Calculated properties

formula, symmetry, system, functional, remark, substitution energy [eV]
FeLa2LiO6, "R-3, rhombohedral", "platinum-on-iron substitution (PtFe), site fraction 1/4", r2SCAN+rVV10, not the ground state, 3.53
Mo5B2P, "Fmmm, orthorhombic", "gallium-on-boron substitution (GaB), site fraction 1/8", r2SCAN+D3(BJ), -, 2.39
CuNiLa2Ge2, "P-6m2, hexagonal", "lutetium-on-lanthanum substitution (LuLa), site fraction 1/8", PET-MAD-S 1.6 (machine-learned potential), -, 0.37
V2Ir3Al, P4/mmm, "Sn substituting for Al, 1 in 4", DFT-HSE06, -, 2.57
hexagonal FeBaO3, -, "iridium-on-iron substitution (IrFe) (site 1 of 2), site fraction 1/6", r2SCAN+rVV10, doubtful: it includes the strain energy of another functional's geometry, 2.38
Ti13Nb3, Amm2, "Mo substituting for Ti (site 1 of 7), 1 in 26", PET-OMAD-S (machine-learned potential), -, -0.24
Cu3Au-type Ir3V, -, "tungsten-on-iridium substitution (W(Ir)), site fraction 1/24", DFT-HSE06, -, 0.93
CdBeSe2, "Pmn21, orthorhombic", "boron-on-beryllium substitution (BBe), site fraction 1/8", DFT-PBEsol, -, 3.47
Zn3CdS2Te2, "Cm, monoclinic", "gallium-on-zinc substitution (GaZn) (site 6 of 6), site fraction 1/12", DFT-HSE06, doubtful: it includes the strain energy of another functional's geometry, 1.21
In4P3As, "Pmm2, orthorhombic", "germanium-on-arsenic substitution (GeAs), site fraction 1/4", DFT (LDA), -, 1.24
Sc3AsTe, "P21/m, monoclinic", "bismuth-on-scandium substitution (BiSc) (12-fold site), site fraction 1/18", r2SCAN+SOC, doubtful: it includes the strain energy of another functional's geometry, 0.75
Al5GaFe4, "P4/mmm, tetragonal", "indium-on-gallium substitution (InGa), site fraction 1/4", PET-OMat-S (machine-learned potential), -, 0.45
Rb2GeAs2, "Ibam, orthorhombic", "sulfur-on-arsenic substitution (SAs), site fraction 1/12", DFT-r2SCAN, -, -0.52
AgTi2, "I4/mmm, tetragonal", "sodium-on-titanium substitution (NaTi), site fraction 1/18", DFT-HSE06, -, 2.47
6R-TaSe2, R3m, "Sn substituting for Ta (site 2 of 2), 1 in 8", DFT (LDA), doubtful: it includes the strain energy of another functional's geometry, 3.43
Cd4MgSeTe4, "Cm, monoclinic", "sulfur-on-tellurium substitution (STe) (site 3 of 4), site fraction 1/12", mBEEF, doubtful: it includes the strain energy of another functional's geometry, -0.73